First-principles data

orthorhombic Al3Cu2NiZrSc2 in #38 (+1.5% (100) biaxial strain) was studied in r²SCAN+rVV10 (remark: doubtful), where its energy relative to the unstrained cell equals 1.080 meV/atom.

Within DFT (r2SCAN), tetragonal MoRh3Al2 intermetallic in #123 (uniaxially strained by -0.75% along [001]) is found to have an energy relative to the unstrained cell of 0.607 meV/atom and a uniaxial stress, positive in tension of -2.023 GPa.

monoclinic magnesium tin selenide MgSn5Se6 in #12 (+1.8% shear, axes [100] and [010]) was studied in SOGGA, where its energy relative to the unstrained cell equals 0.783 meV/atom and its shear stress equals 0.555 GPa.

rhombohedral Mg2Sc2Pt3 intermetallic in #166 (-3% (0001) biaxial strain) was studied in PET-OMAD-S (machine-learned potential), where its energy relative to the unstrained cell equals 21.34 meV/atom and its mean in-plane stress, positive in tension equals -6.264 GPa.